Simulation summary

## orthorhombic Sb2Se3, N at an interstitial site (N_i)
DD-RSH-CAM results
shortest N–Se bond length, q = +3: 1.85 Å
shortest N–Se bond length, q = +1: 1.83 Å
shortest N–Se bond length, q = -1: 1.86 Å
shortest N–Sb bond length, q = -3: 2.03 Å